DFT results

| Formula | Space group | Theory | Result |
|---|---|---|---|
| Cd$_{2}$Sn$_{2}$S$_{3}$Te | P4mm | r2SCAN meta-GGA | lattice parameter a 4.085 Å; lattice constant c 11.92 Å; D$_{calc}$ 5.725 g/cm^3; mean nearest-neighbour distance 2.713 Å; mean interatomic distance between sulfur and its 6 nearest neighbouring atoms 2.903 Å |
| NbSn$_{3}$S$_{7}$Se | P3m1 | r²SCAN+D3(BJ) | lattice parameter a 3.606 Å; lattice constant c 24.03 Å |